Simulation summary

| Formula | Symmetry | System | Functional | Remark | Result |
|---|---|---|---|---|---|
| Cd1 S2 Sn1 | R3m, #160 | free-standing 2D crystal, 3-layer stack | PBE+D3(BJ) | doubtful | EA 4.47 eV |
| Li1 S2 Sc1 | R3̄m, #166 | (112̄0) slab, 7.4 Å thick film | DFT-HSE06 | - | EA 3.00 eV |
| TiNi3-type ThPd₃ | - | - | DFT-r2SCAN | - | D(E) averaged from about 0.4 eV below to about 0.4 eV above E_F 0.210 states/eV per atom |
| C2 Mo1 Ta1 | P6̄m2, #187 | (112̄0) slab, 5.9 Å thick film | PET-MAD-S 1.6 (machine-learned potential) | - | surface energy 3.25 J/m^2 |
| Mg6 S3 Se1 Te2 | P31m, #157 | (101̄0) slab, 19.2 Å thick film | SCAN | doubtful: it includes the strain energy of another functional's geometry | surface energy 0.37 J/m^2 |
| Ag2 In3 | P3̄m1, #164 | (101̄0) slab, 12.2 Å thick film | DFT-PBEsol | - | surface energy 0.76 J/m^2 |
| 2H-lanthanum(II) bromide | - | free-standing 2D crystal, 4-layer stack | DFT (LDA) | - | calculated E_gap 0.00 eV |
| MoAs2 | I4/mmm | (100) surface, 6.7 Å film | DFT-PBEsol | - | WF 4.49 eV |
| ordered Sn₀.₂₅Si₀.₇₅O₂ | P2/m, #10 | - | DFT-PBE | - | calculated maximum bandgap in the neighbourhood of the Fermi energy 2.756 eV; calculated occupied-unoccupied gap 2.756 eV |
| SnSiC2 | R3m | (11-20) surface, 8.4 Å film | DFT-PBE | - | surface energy 1.85 J/m^2 |
| CdS | I4/mmm | Al substituting for Cd, under +3% of biaxial strain in the (001) plane, 1 in 16 | DFT-PBEsol | - | calculated occupied-unoccupied gap 0.000 eV |
| Nb1 S2 Se2 W1 | P3m1, #156 | point defect V_W[0], 24-atom host supercell | PBE+D3(BJ) | - | average nearest-neighbor outward relaxation at the defect site 0.015 Å; maximum atomic displacement in the host lattice 0.112 Å |